Computed values

[DFT (r2SCAN)] Sc6N5 (C2/m), (010) surface, ending in half a plane of Sc2N over Sc2N2: outward displacement of the outermost Sc atoms relative to the slab centre = -0.18 angstrom, outward displacement of the outermost N atoms relative to the slab centre = -0.20 angstrom
[DFT (r2SCAN)] triclinic Y4Zr3O12 (0 1 -1) surface (P-1, No. 2), outermost layer 2 O, subsurface O: outward displacement of the outermost O atoms relative to the slab centre = -0.05 angstrom
[r2SCAN+rVV10] monoclinic Y2BiGaS6 (2 0 -1) surface (P2_1/m, No. 11), outermost layer S, subsurface Bi: outward displacement of the outermost S atoms relative to the slab centre = 0.33 angstrom
[DFT (r2SCAN)] cubic rubidium hexafluorotitanate(IV) (Fm-3m, No. 225), (1 1 1) slab, outermost layer Rb, subsurface 3 F: outward displacement of the outermost Rb atoms relative to the slab centre = -0.15 angstrom